First-principles data

Crystal	Symmetry	System	Theory	Remark	Isotropic part of the ²⁵Mg hyperfine tensor [MHz]	²⁵Mg axial hyperfine parameter b (A∥ = a + 2b) [MHz]
magnesium oxide	Fm-3m, #225	Sc–vacancy defect pair (Sc_Mg–V_O), charge 0, spin 1/2, about C2v symmetry, nucleus: Mg with 5 O at 2.07 to 2.14 Å, 2.93 Å from the atom with the most spin, mean of 2 alike	DD-PBE0 on HSE06 geometries	the isotropic part lacks core polarization	-19.0	-1.41
θ-Al2O3	C2/m	Ga on Al's site next to Mg on Al's site, charge +1, spin 1, on the Al site with 4 O at a mean 1.77 Å and the Al site with 6 O at a mean 1.93 Å, about C1 symmetry, nucleus: Mg with 6 O at 1.94 to 2.12 Å, part of the defect, 2.12 Å from the atom with the most spin	r2SCAN on HSE06 geometries	the isotropic part lacks core polarization	1.63	0.07
monoclinic HfO2	P21/c	Mg on Hf's site next to Zr on Hf's site, charge -1, spin 1/2, about C1 symmetry, nucleus: Mg with 6 O at 2.02 to 2.24 Å, part of the defect, 2.17 Å from the atom with the most spin	DD-PBE0 on HSE06 geometries	this charge is never the stable one; the isotropic part lacks core polarization	1.94	-0.25
4H-silicon carbide	P63mc, #186	Mg–Mg defect pair (Mg_Si–Mg_Si), 4H polytype, charge +1, spin 5/2, on the hexagonal site of Si and the quasi-cubic site of Si, about Cs symmetry, nucleus: Mg with 4 C at 2.08 to 2.13 Å, part of the defect, 2.08 Å from the atom with the most spin, mean of 2 alike	HSE06 hybrid DFT	the isotropic part lacks core polarization	5.07	0.46